Calculated properties

Calculations on triclinic TiMo3Se7Te [No. 1] with optB88-vdW yield a near-Fermi-level density of states (DOS, window half-width ≈ 0.4 eV) of 0.415 states/eV per atom.
With r2SCAN+SOC, we obtain for the point defect Ti_Nb in orthorhombic TaNb2W4Mo [No. 47] (site fraction 1/8) a near-Fermi-level density of states (DOS, window half-width ≈ 0.4 eV) of 0.574 states/eV per atom.
Calculations on the neutral point defect Ag_Pd (next to 6 Ag and 6 Pd) in tetragonal Pd5Ag4 [No. 139] (27-atom host supercell) with DFT-r2SCAN yield a near-Fermi-level density of states (DOS, window half-width ≈ 0.4 eV) of 0.556 states/eV per atom.
With SG4, we obtain for the point defect P_Ge in monoclinic Cu2GeSe3 [No. 8] (site fraction 1/5) a near-Fermi-level density of states (DOS, window half-width ≈ 0.4 eV) of 0.252 states/eV per atom.
With DFT (LDA), we obtain for Ni substituting for Pt in CoPtGe4 [R-3m] (1 in 4) a near-Fermi-level density of states (DOS, window half-width ≈ 0.4 eV) of 0.359 states/eV per atom.
With DFT-r2SCAN, we obtain for A15 Nb3Au a near-Fermi-level density of states (DOS, window half-width ≈ 0.4 eV) of 1.140 states/eV per atom.
Calculations on the point defect Ti_V in cubic V3Ni [No. 223] (site fraction 1/24) with vdW-DF2 yield a near-Fermi-level density of states (DOS, window half-width ≈ 0.4 eV) of 1.328 states/eV per atom.
With r2SCAN+rVV10, we obtain for the neutral point defect V_Mn in orthorhombic MnAu5Zn2 [No. 55] (32-atom host supercell) a near-Fermi-level density of states (DOS, window half-width ≈ 0.4 eV) of 0.311 states/eV per atom, an electron spin polarization in an energy window around EF of -7.20 %, a total magnetization of the cell of 12.99 μ_B and a maximum spin magnetic moment on a single atom of 4.257 μ_B.
With DFT-r2SCAN, we obtain for a neutral Sn vacancy (site 5 of 5) in La3ScSn12 [P4/mmm] (32-atom cell) a near-Fermi-level density of states (DOS, window half-width ≈ 0.4 eV) of 0.530 states/eV per atom.
With DFT-r2SCAN, we obtain for the point defect Pb_In in hexagonal ScZrIn [No. 194] (site fraction 1/12) (remark: doubtful: the cells may differ in a second way, such as a distortion that only some of them made, so their differences needn't come from the stated change) a near-Fermi-level density of states (DOS, window half-width ≈ 0.4 eV) of 1.089 states/eV per atom.
With DFT-r2SCAN, we obtain for the point defect Ag_Rh in trigonal Y3IrRhPtZn3 [No. 143] (site fraction 1/6) a near-Fermi-level density of states (DOS, window half-width ≈ 0.4 eV) of 0.535 states/eV per atom.
Calculations on tetragonal YRh5SnP2 [No. 123] with HISS yield a near-Fermi-level density of states (DOS, window half-width ≈ 0.4 eV) of 0.235 states/eV per atom.